Computed values

With r2SCAN, we obtain for LuAgMgTe₃ (R3m, #160) (temperature: 300) a lattice contribution to the thermal conductivity at 300 K, maximized over direction (Boltzmann equation, r2SCAN functional) of 1.16 W/(m·K), a Tr(κ_L)/3 of the isotopically pure material at 300 K (BTE, r2SCAN functional) of 1.05 W/(m·K), a four-phonon scattering fraction for heat-carrying modes at 300 K from the Boltzmann transport equation with r2SCAN of 32.8 %, a phonon MFP at 50% of cumulative κ_L at 300 K from the Boltzmann transport equation with r2SCAN of 44.1 nm, a κ_lat along the a axis at 300 K from the phonon Boltzmann equation in r2SCAN of 1.16 W/(m·K) and a κ_lat,b (300 K, BTE, r2SCAN) of 1.16 W/(m·K).